At the DFT (r2SCAN) level, Pt4Mg5Y9 (No. 123) shows an electronic DOS at the Fermi energy of 0.75 per eV per atom. According to DFT (r2SCAN), La2Pd4InP3 (P-4m2) has a bare conduction-electron plasma energy E_p of 3.18 eV, a minimum principal-axis bare plasma energy ħω_p,min of 2.34 eV, a first (lowest) plasmon energy of 14.00 eV, an α_s (opaque sample) of 50 %, a VLT (10 nm film) of 29 % and a width of the hyperbolic region of 0.00 eV. According to r2SCAN+rVV10, Cs2GeI2Br2 (No. 139) has a calculated direct band gap of 1.38 eV and a calculated SOC-corrected band gap of 1.30 eV. At the DFT (r2SCAN) level, AuPtHf (No. 129) shows an ω_p of 4.42 eV, a Fermi velocity v_F (rms) of 6.82 ×10⁵ m/s, a bulk resistivity × electron mean free path of 17.5 ×10⁻¹⁶ Ω m², a minimum plasma frequency of 3.59 eV, an ω_p,max of 4.78 eV and a ρ_0λ along the best axis of 15.0 ×10⁻¹⁶ Ω m². At the DFT (r2SCAN) level, Zn2NiZr (No. 59) shows an average atomic basin volume of zirconium from Bader analysis of 14.7 Å^3, an average atomic basin volume of nickel from Bader analysis of 16.5 Å^3 and an average atomic basin volume of zinc from Bader analysis of 14.8 Å^3. At the DFT (r2SCAN) level, GaCuCoSc (No. 216) shows a formation energy per atom of -0.35 eV/atom. At the DFT (r2SCAN) level, ZnAuTi4 (No. 123) shows a NN Ti–Zn separation of 2.74 angstrom, a smallest titanium–titanium separation d_min of 2.81 angstrom and a NN Ti–Au separation of 2.85 angstrom. According to DFT (r2SCAN), K2Pd3US6 (Fmmm) has a centroid of the occupied U 5f PDOS (E_VBM = 0) of -0.96 eV, a number of electrons in occupied 3p states per S atom of 4.6 and a centroid of the occupied S 3p PDOS (E_VBM = 0) of -3.36 eV.